Simulation summary

KTl3Np2Te6 [C2/m], 237Np Mössbauer spectrum
functional: r2SCAN+rVV10
Np isomer shift δ (vs. NpAl2): 14 mm/s

Tl2NpGeS4 [P2/m, monoclinic], Np-237 Mossbauer data
functional: r2SCAN+rVV10
Np isomer shift δ (vs. NpAl2): -3 mm/s

Na2PbNp3S8 [R3m, rhombohedral], Np-237 Mossbauer data
functional: r2SCAN+rVV10
Np isomer shift δ (vs. NpAl2): -2 mm/s

K3NpSb2Te6 [C2/m, monoclinic], Np-237 Mossbauer data
functional: r2SCAN+rVV10
Np isomer shift δ (vs. NpAl2): 23 mm/s

FeNp2N3 [Immm], 237Np Mössbauer spectrum
functional: r2SCAN
Np isomer shift δ (vs. NpAl2): 1 mm/s

Na2LiNpS4 [P2/m], 237Np Mössbauer spectrum
functional: r2SCAN
Np isomer shift δ (vs. NpAl2): -19 mm/s

Tl2LaNpSe4 [P2/m, monoclinic], Np-237 Mossbauer data
functional: r2SCAN+rVV10
Np isomer shift δ (vs. NpAl2): 23 mm/s

Rb3Y3NpSe8 [R-3m, rhombohedral], Np-237 Mossbauer data
functional: r2SCAN+rVV10
Np isomer shift δ (vs. NpAl2): -1 mm/s

Rb6NpO6 [R-3, rhombohedral], Np-237 Mossbauer data
functional: r2SCAN
Np isomer shift δ (vs. NpAl2): -58 mm/s

Tl3NpI8 [C222, orthorhombic], Np-237 Mossbauer data
functional: r2SCAN
Np isomer shift δ (vs. NpAl2): 2 mm/s

Na3NpZr2S6 [C2/m, monoclinic], Np-237 Mossbauer data
functional: r2SCAN
Np isomer shift δ (vs. NpAl2): 15 mm/s

K2PtNp3O12 [R-3m, rhombohedral], Np-237 Mossbauer data
functional: r2SCAN
Np isomer shift δ (vs. NpAl2): -61 mm/s

Np2Pd2In [P4/mbm, tetragonal], Np-237 Mossbauer data
functional: r2SCAN
Np isomer shift δ (vs. NpAl2): 3 mm/s

CsKNpF6 [P-31c], 237Np Mössbauer spectrum
functional: r2SCAN
Np isomer shift δ (vs. NpAl2): -6 mm/s

AgNpBr5 [C2/c, monoclinic], Np-237 Mossbauer data
functional: r2SCAN
Np isomer shift δ (vs. NpAl2): 1 mm/s

RaNpO3 [Imma], 237Np Mössbauer spectrum
functional: r2SCAN
Np isomer shift δ (vs. NpAl2): -10 mm/s

Na4PaNp3Se8 [R-3m, rhombohedral], Np-237 Mossbauer data
functional: r2SCAN+rVV10
Np isomer shift δ (vs. NpAl2): 23 mm/s

RbRhNpSe3 [P2_1/m, monoclinic], Np-237 Mossbauer data
functional: r2SCAN+rVV10
Np isomer shift δ (vs. NpAl2): 12 mm/s

Rb3Ba2NpSe6 [C2/m, monoclinic], Np-237 Mossbauer data
functional: r2SCAN+rVV10
Np isomer shift δ (vs. NpAl2): -12 mm/s

Cs3Sr2NpSe6 [C2/m, monoclinic], Np-237 Mossbauer data
functional: r2SCAN+rVV10
Np isomer shift δ (vs. NpAl2): -13 mm/s

NpPu4O10 [I4/m, tetragonal], Np-237 Mossbauer data
functional: r2SCAN
Np isomer shift δ (vs. NpAl2): -6 mm/s

Rb4PbNp3O12 [Im-3m], 237Np Mössbauer spectrum
functional: r2SCAN
Np isomer shift δ (vs. NpAl2): -57 mm/s

KTlNpCl6 [P-31c, trigonal], Np-237 Mossbauer data
functional: r2SCAN
Np isomer shift δ (vs. NpAl2): -5 mm/s

NpPt6B2 [P6/mmm, hexagonal], Np-237 Mossbauer data
functional: r2SCAN
Np isomer shift δ (vs. NpAl2): 8 mm/s